DFT results

| Crystal | Space group | Case | Method | Remark | Result | lab value |
|---|---|---|---|---|---|---|
| Nb2TiTaO8 | Cm | - | DFT-LDA | - | calculated band gap 0.00 eV | - |
| C₆Mn₂₁Sc₂ | Fm-3m, No. 225 | - | GGA-PBE | - | lattice constant a 10.56 Å | - |
| NbP | I41md | -2% biaxial strain in the (001) plane | GGA-PBE | - | energy relative to the unstrained cell 15.35 meV/atom; mean in-plane stress, positive in tension -7.377 GPa | - |
| ordered SnS₀.₅Se₁.₅ | C2, No. 5 | - | GGA-PBEsol | - | lattice constant a 8.197 Å; lattice constant b 10.57 Å; lattice constant c 8.194 Å; density 4.736 g/cm³; mean distance to the nearest neighbour 2.495 Å; β of the conventional cell 90.85 ° | - |
| MgCd2Se3 | Imm2 | - | GGA-PBEsol | - | electron effective mass 0.11 electron masses | - |
| AlCo | P-6m2, No. 187 | - | GGA-PBE | - | density 5.813 g/cm³; mean distance to the nearest neighbour 2.466 Å; lattice constant a 2.735 Å; lattice constant c 3.789 Å; mean distance from the Al site to its 12 nearest neighbours 2.601 Å | AlCo (B2, Pm-3m): density 6.14 g/cm³ (from lattice parameters) |
| La3Sn | Pm-3m | - | GGA-PBEsol | - | elastic constant C44 34.50 GPa; Poisson's ratio (Hill average) 0.268; longitudinal speed of sound in a polycrystal 3.394 km/s; transverse speed of sound in a polycrystal 1.911 km/s; elastic Debye temperature 203.2 K | - |
| NbSe₅Ta | Cm, No. 8 | [001] axis strained uniaxially by -1.5% | GGA-PBE | - | volume 31.4 Å³ per atom | - |
| ordered GeSe₀.₅Te₀.₅ | P2₁/m, No. 11 | shear strain of +3.6% between the [010] and [100] directions | rev-vdW-DF2 | - | energy relative to the unstrained cell 5.444 meV/atom; shear stress 1.899 GPa | - |
| ordered AlP₀.₂As₀.₈ | Cm, No. 8 | - | TPSS | doubtful | electron effective mass 0.31 electron masses | - |
| HfO₆Si₂ | C222, No. 21 | [010] axis strained uniaxially by +2% | GGA-PBE | doubtful | hole mass (harmonic mean over directions) 2.023 m_e | - |
| GeHfO₃ | I4/m, No. 87 | - | SevenNet-0 (machine-learned potential) | without LO-TO splitting | highest zone-center phonon 799 cm⁻¹ | - |
| Cs3P | Fm-3m | at 2 GPa | DFT-LDA | - | calculated smallest direct gap 1.064 eV | - |
| CaO₂Zn | R-3m, No. 166 | - | LDA+U | - | calculated smallest direct gap 2.611 eV | - |
| Y2Sc4InN7 | Cm | - | DFT-LDA | - | shortest distance from Sc to its first shell of neighbours 2.202 Å; longest distance from Sc to its first shell of neighbours 2.356 Å | - |
| ZrSe2 | - | sheet | GFN1-xTB (tight binding) | - | calculated smallest direct gap 0.677 eV | - |
| HfMoN2 | P-6 | - | GGA-PBEsol | - | volume 11.4 Å³ per atom | - |
| C₃O₈Sn | C2, No. 5 | - | GGA-PBE | - | volume 9.9 Å³ per atom | - |
| As₅In₆P | P3m1, No. 156 | biaxial ε∥ = +2.4%, (0001) plane | PET-OMAD-S (machine-learned potential) | - | volume 28.7 Å³ per atom | - |
| ordered WReS₁.₅Se₂.₅ | P3m1, No. 156 | - | HSE06 hybrid DFT | - | calculated band gap 0.00 eV | - |
| Ga₂InN₂Sb | Imm2, No. 44 | biaxial ε∥ = +1%, (001) plane | MACE-MPA-0 (machine-learned potential) | - | energy relative to the unstrained cell 1.078 meV/atom; mean in-plane stress, positive in tension 0.947 GPa | - |
| BaGe | Cmcm, No. 63 | - | DFT-LDA | - | lowest optical phonon at the zone centre (negative if imaginary) 70.76 cm⁻¹ | - |
| AuInSe₂ | P3m1, No. 156 | - | GGA-PBEsol | doubtful | lattice constant c 6.877 Å | - |
| Ru₃TaTi₂ | Cmmm, No. 65 | shear strain of +0.75% between the [001] and [100] directions | GGA-PBEsol | - | mean distance to the nearest neighbour 2.650 Å; shortest distance from Ru to its first shell of neighbours 2.635 Å; longest distance from Ru to its first shell of neighbours 2.688 Å | - |
| O₄SiTi | F-43m, No. 216 | (001)-plane biaxial strain: +1.5%, cell clamped out of plane | GGA-PBE | - | calculated smallest direct gap 4.006 eV | - |
| BaCa2Bi2 | Cmc21 | - | MACE-MPA-0 (machine-learned potential) | without LO-TO splitting | highest zone-center phonon 186 cm⁻¹ | - |
| orthorhombic S₂Si | - | - | DFT-LDA | - | calculated band gap 2.54 eV | - |
| CrN | I4/mmm, No. 139 | - | HSE06 hybrid DFT | - | largest spin moment on one atom 2.676 μB | CrN (orthorhombic, Pnma): ordered moment 2.4 μB (for Cr) |
| ordered CoPdSi₁.₅Ge₀.₅ | Pm, No. 6 | - | PET-OMat-S (machine-learned potential) | without LO-TO splitting | highest zone-center phonon 428 cm⁻¹ | - |
| ordered Sn₀.₁₂₅Ge₀.₈₇₅ | P3m1, No. 156 | biaxial ε∥ = +3%, (0001) plane | GGA-PBEsol | - | strain normal to the (0001) plane -1.072 % | - |
| Ge₂InSbTe₅ | P3m1, No. 156 | - | r2SCAN meta-GGA | doubtful: it includes the strain energy of another functional's geometry | formation energy -0.13 eV per atom | - |
| Ge₂HfO₈Si | Pm, No. 6 | biaxial ε∥ = -1.6%, (001) plane | GGA-PBEsol | - | volume 9.6 Å³ per atom | - |